First-principles data

## Al$_{5}$IrNi$_{2}$Ru$_{2}$(110) slab (P4mm, tetragonal), thickness t = 8.4 Å
PET-OMat-S (machine-learned potential) results
surface energy σ: 1.9 J/m2

## SnGe2SSe2 (P3m1), (11-20) surface, 4.0 Å film
PET-OMAD-S (machine-learned potential) results
surface energy σ: 0.2 J/m2

## Al$_{2}$LiRh(110) slab (Fm-3m, cubic), thickness t = 6.4 Å
r2SCAN results
remark: doubtful: it includes the strain energy of another functional's geometry
surface energy σ: 1.5 J/m2

## C$_{3}$Ta$_{2}$V(110) slab (I4/mmm, tetragonal), thickness t = 6.5 Å
PBE results
remark: doubtful: it includes the strain energy of another functional's geometry
surface energy σ: 1.4 J/m2

## HfO2 (Pca21), (100) surface, 5.2 Å film
PBE results
remark: doubtful: it includes the strain energy of another functional's geometry
surface energy σ: 1.1 J/m2

## Mo$_{2}$NbW$_{2}$(010) slab (Cm, monoclinic), thickness t = 6.8 Å
SevenNet-l3i5 (machine-learned potential) results
surface energy σ: 2.7 J/m2

## InGa2Sb3 (P3m1), (11-20) surface, 8.8 Å film
PET-OMat-S (machine-learned potential) results
surface energy σ: 0.4 J/m2

## zinc oxide(11-20) slab, thickness t = 6.6 Å
Tersoff (force field) results
surface energy σ: 0.6 J/m2

## β-silicon nitride(0001) slab, thickness t = 4.4 Å
PBE+D3 results
surface energy σ: 3.1 J/m2
experiment: Si3N4 (phase not stated): mean surface energy 1.8 J/m² (clean powder)

## sulfur(001) slab (Pm-3m, cubic), thickness t = 5.1 Å
MACE-MPA-0 (machine-learned potential) results
surface energy σ: 0.0 J/m2

## KCNS (Pbcm), (010) surface, 13.1 Å film
PBE results
remark: doubtful: it includes the strain energy of another functional's geometry
surface energy σ: 0.2 J/m2

## Ge$_{2}$SeSn$_{2}$Te$_{3}$(010) slab (Cm, monoclinic), thickness t = 6.5 Å
PBE results
surface energy σ: 0.3 J/m2